* nickel [Fm-3m, #225], close-packed B-type step (triangular microfacet) on the (111) surface, unreconstructed, one layer high, from the vicinal (775) surface with terraces 13.4 Å wide: DFT (PBEsol) reduction in step energy per period due to relaxation 57 meV, total coordination deficit per step period relative to the terraces (r_cut = 2.94 Å) 2, unit cell length along the step edge 2.45 Å, step height 2.00 Å